r2SCAN meta-GGA gives rhombohedral Mn₄Cu₃Sn (R3̄m) a bulk modulus B_0 of 100 GPa.

HSE06 hybrid DFT predicts that rhombohedral Pd₄Zn₃ (R3̄) has a theoretical E_g of 0.00 eV.

PBEsol+DMFT at 600 K with a fixed double counting gives tetragonal KCo₂N₂ (I4/mcm) (double counting: fixed, bands: pbesol, kelvin: 600) a magnetic-ion contribution to the states at the poorer edge of the DMFT gap (0 if there is no gap or a wide band sets it) of 0.00 %.

r2SCAN+rVV10 predicts that Sn2NbTe6 (P2/m) has a crystallographic density D_x of 6.45 g/cc, a formation energy ΔE_cp relative to the most competing phases of 60 meV/atom, a cohesive energy of the solid of 3.47 eV/atom and a density of states at the Fermi energy of 0.29 per eV per atom.